{"compound": "Ca2Br7Cl", "space_group": "P1", "method": "r²SCAN+D4", "remark": "doubtful: it includes the strain energy of another functional's geometry", "energy of mixing from CaCl4 and CaBr4 in the P-1 structure [meV/atom]": 25.82}
{"compound": "Ca2BrCl7", "space_group": "P1", "method": "rVV10", "remark": "doubtful: it includes the strain energy of another functional's geometry", "energy of mixing from CaCl4 and CaBr4 in the P-1 structure [meV/atom]": 13.30}